Calculated properties

Task: estimate the HSE06 (partly with r²SCAN force constants) + T-matrix and Boltzmann transport result for La on C's site in 4H-SiC (P63mc) (4H polytype, hexagonal (h) C site, charge -1, La relaxed off the site, no free-carrier scattering, 1e20 defects/cm³) (remark: the same calculation in r2SCAN missed its lab check on dopants that give free carriers; the defect's scattering is probably a little low; from a small supercell, whose images affect the defect strongly).
Answer: lattice thermal conductivity at 300 K (perpendicular to c) 120 W/(m K) and lattice thermal conductivity at 300 K (along c) 110 W/(m K)